Calculated properties

PBE gives PbSi7C4Ge4 in P3m1 (remark: doubtful: it includes the strain energy of another functional's geometry) a formation energy from the elements of 0.29 eV/atom.
RPBE gives BaPbTi2O6 in Amm2 (under an applied pressure of 9 GPa) a calculated smallest valence-to-conduction band gap at the same k-point of 2.146 eV.
PBE gives Na2Li2OSe in R-3m a formation energy from the elements of -1.04 eV/atom.
r2SCAN+D3(BJ) gives TaMo3S8 in P-6m2 a formation energy from the elements of -1.11 eV/atom.
PBE gives hexagonal BaVSe3 in P6_3/mmc ((0001) plane strained biaxially by -1.5%) a density of states within about 0.2 eV of the Fermi energy of 0.667 states/eV per atom, a spin polarization around the Fermi energy of 66.29 %, a largest local magnetic moment (spin contribution) of 1.217 μ_B, an energy relative to the unstrained structure of 3.026 meV per atom and an average of the two in-plane principal stresses (tension taken as positive) of -1.244 GPa.
PBEsol predicts that GeSi3O8 in C2/m has a min. optical phonon freq. at Γ (imag. as negative) of 199.4 cm^-1, an orientationally averaged electronic relative permittivity ε_r,∞ of 3.697 and a n_∞ (orientational average) of 1.923.
GW (G0W0 from PBE) predicts that zinc-blende SiGe (under uniaxial strain of +2% in the [111] direction, other dimensions fixed) has a calculated smallest valence-to-conduction band gap at the same k-point of 2.127 eV.
PBE gives rh-indium(III) oxide ((0001) biaxial strain, ε_∥ = +2%, ε_⊥ = 0) a min. optical phonon freq. at Γ (imag. as negative) of 110.8 cm^-1.
PBE+U gives Rb4CaNi3F12 in R-3m a largest local magnetic moment (spin contribution) of 1.830 μ_B.
PBE predicts that NaLaTi2O6 in Imm2 has a formation energy from the elements of -3.05 eV/atom.
r2SCAN+D3(BJ) predicts that Be3La2P4 in P-6m2 (-0.75% biaxial strain in the (0001) plane) has a volume per atom of 21.8 A^3/atom.
LDA (VWN) gives IrFe3 in Cmmm (under an applied pressure of 4 GPa) a magnetization M of 2.04 μ_B/atom.
PBEsol gives CdZnTe2 in P-4m2 a min. optical phonon freq. at Γ (imag. as negative) of 42.86 cm^-1.
rSCAN gives 2H-BaMnO3 in P63/mmc (remark: not the ground state) a magnetization M of 0.60 μ_B/atom.
PET-OMAD-S (machine-learned potential) predicts that InB5N5P in P3m1 (remark: doubtful: it includes the strain energy of another functional's geometry) has a formation energy from the elements of -0.14 eV/atom.
SevenNet-0 (machine-learned potential) predicts that Co2PtPd in Pmmm has a volume per atom of 13.5 A^3/atom.
PBE gives TiW7 in P2/m a volume per atom of 16.1 A^3/atom.
PET-MAD-S 1.6 (machine-learned potential) predicts that MgHfSi2O7 in C2 ((010) plane strained biaxially by +2.4%) has a volume per atom of 11.7 A^3/atom.
PBE+D3(BJ) gives InAl2BN4 in Amm2 a density of 3.451 g/cm³, an avg. NN distance r_NN of 1.723 Å, an a-axis lattice constant of 3.086 Å, a unit-cell edge length b of 13.34 Å, a lattice constant c of 11.02 Å and an average distance from the In site to its 3 nearest neighbors of 1.923 Å.
revTPSS gives Co2CuAl in Pmmm (at the lattice parameters of Ta2CuAl) (remark: doubtful) a Fermi-surface average of v_F of 2.859 10⁵ m/s.
AM05 gives PbMg3S2Se2 in Cmmm a formation energy from the elements of -1.10 eV/atom.
PBE+D3(BJ) predicts that beta-indium monoselenide in P6_3/mmc has a volume per atom of 29.5 A^3/atom.
PBEsol+D3(BJ) predicts that Cu2Zn3O5 in R3m (remark: doubtful: it includes the strain energy of another functional's geometry) has a formation energy from the elements of -1.00 eV/atom.
PET-OMAD-S (machine-learned potential) gives Pb2SnTiO6 in P4/mmm (at 6 GPa) a volume per atom of 12.4 A^3/atom.
rev-vdW-DF2 predicts that Fe2PCl in P4mm (+1% uniaxial strain along [110]) has a density of states within about 0.2 eV of the Fermi energy of 0.694 states/eV per atom, a Fermi-surface average of v_F of 2.282 10⁵ m/s, a spin polarization around the Fermi energy of -24.06 %, a largest local magnetic moment (spin contribution) of 2.084 μ_B, an energy relative to the unstrained structure of 0.788 meV per atom and a tension-positive uniaxial stress of 1.591 GPa.
r2SCAN gives RbBiO2 in R-3m a calculated smallest valence-to-conduction band gap at the same k-point of 1.993 eV.
r2SCAN gives PtPdSi2 in Pmn2_1 (under uniaxial strain of -4.5% in the [100] direction, other dimensions fixed) an avg. NN distance r_NN of 2.417 Å, a shortest bond length from Pd to its first coordination sphere of 2.412 Å and a maximum first-shell bond length around palladium of 2.886 Å.
SCAN gives RuNbO4 in Cmmm a density of states at the Fermi energy of 0.477 states/eV per atom, a spin polarization around the Fermi energy of -70.94 % and a largest local magnetic moment (spin contribution) of 0.818 μ_B.
SevenNet-0 (machine-learned potential) gives Sc2InGaO6 in P-3m1 ((0001) plane strained biaxially by -1%) a volume per atom of 12.5 A^3/atom.
r2SCAN predicts that InAlPAs in R3m ((0001) plane strained biaxially by -0.5%) has an effective mass of electrons of 0.33 m₀.
r2SCAN gives a sheet of SnS2 an electron affinity of 5.15 eV.
LDA gives SbVSe4 in P-6m2 (uniaxial strain ∥ [11-20]: +1%) a magnetization M of 0.14 μ_B/atom.